First-principles data

Task: estimate the rev-vdW-DF2 result for solid Ru(C17H29)(CO)2H (C17H29 has SMILES CC(C)c1c[c-](C(C)C)c(C(C)C)c1C(C)C) (molecular crystal, SG C2/c, 4 f.u./primitive cell, disordered structure treated as ordered) (remark: this method missed its lab check on differences between like compounds).
Answer: zero-point energy difference (gas − solid) -3.3 kJ/mol